First-principles data

crystal  symmetry  case  method  remark  result
ZrTi2NiSi4  Pm  -  PET-OMat-S (machine-learned potential)  -  wavenumber of the lowest-lying optical phonon at the Brillouin zone centre (negative if imaginary) 97.36 1/cm
Ga2AlLi3S6  -  atomically thin sheet  DFT (PBEsol)  -  conduction band minimum below the vacuum level 4.27 eV
CrMoC2Te2  P2/m, no. 10  -  PET-OMat-S (machine-learned potential)  without LO-TO splitting  highest Γ-point phonon frequency 694 1/cm
HfZrO4  Pmmn  +1.5% biaxial strain in the (001) plane, other dimensions held  r2SCAN meta-GGA  -  mean nearest-neighbour distance 2.077 angstrom; smallest first-neighbour distance of oxygen 2.071 angstrom; distance from oxygen to the furthest atom in its first coordination sphere 2.083 angstrom